DFT results

Formula	Space group	Functional	Result
Fe₃RuP₄	C2, #5	GGA-PBEsol	average distance from Ru to its 6 nearest neighbors 2.346 angstrom; average distance from Fe to its 6 nearest neighbors 2.296 angstrom
Pb2TiRuO6	Pm	HSE06+D3	average distance from Ru to its 6 nearest neighbors 1.996 angstrom; average distance from Ti to its 6 nearest neighbors 1.995 angstrom
RuOs2P12	P-1	r²SCAN	average distance from Ru to its 6 nearest neighbors 2.378 angstrom